DFT results

Cs2GdYS4 in P-3m1 was studied in r2SCAN+rVV10, where its magnitude of the Gd quadrupole coupling constant equals 151 MHz, its highest-frequency Gd NQR line equals 75.4 MHz, its EFG Vzz (Y) equals 2.61 ×10²¹ V/m² and its η of the EFG at Y equals 0.00.
GdMnCl6 in C2, No. 5 was studied in r2SCAN+U+rVV10, where its magnitude of the Mn quadrupole coupling constant equals 41.7 MHz and its highest-frequency Mn NQR line equals 12.5 MHz.
BaLaMg4Pt2 in Amm2 was studied in r²SCAN, where its magnitude of the La quadrupole coupling constant equals 48.9 MHz and its highest-frequency La NQR line equals 10.4 MHz.
Within r²SCAN, La2Pt3CuP4 in P-4m2 is found to have a magnitude of the Cu quadrupole coupling constant of 2.54 MHz and a highest-frequency Cu NQR line of 1.27 MHz.
Within r²SCAN, Ca2ZnWN4 in Pmn21, No. 31 is found to have a magnitude of the Zn quadrupole coupling constant of 5.68 MHz, a highest-frequency Zn NQR line of 1.61 MHz, an EFG Vzz (W) of 18.3 ×10²¹ V/m² and a η of the EFG at W of 0.61.
ZrTiSnC in P-3m1, No. 164 was studied in r²SCAN, where its magnitude of the Ti quadrupole coupling constant equals 10.9 MHz, its highest-frequency Ti NQR line equals 2.33 MHz, its EFG Vzz (Sn) equals -30.8 ×10²¹ V/m² and its η of the EFG at Sn equals 0.00.
Within r²SCAN, Hf2N in R-3m, No. 166 is found to have a magnitude of the N quadrupole coupling constant of 0.085 MHz and a highest-frequency N NQR line of 0.064 MHz.
Within r2SCAN+U, LaCuF5 in C2/c, No. 15 is found to have a magnitude of the Cu quadrupole coupling constant of 131 MHz and a highest-frequency Cu NQR line of 68.3 MHz.